Simulation summary

* Ta2C (P-3m1), Ga migration by the vacancy mechanism, on Ta's site, paired with a vacancy of Ta: DFT-r2SCAN magnetic moment of Ga at the transition state 0 μ_B, saddle-point relaxation volume -4.2 Å^3, closest Ga-C contact in the saddle-point configuration 2.20 Å, closest Ga-Ta contact in the saddle-point configuration 2.78 Å
* RuSi (No. 221), added Ga atom, kick-out configuration on an Si site: DFT-r2SCAN local magnetic moment on Ga 0 μ_B, trace of the relaxation volume tensor 26.1 Å^3, nearest Ga–Ru separation 2.59 Å, nearest Ga–Si separation 2.70 Å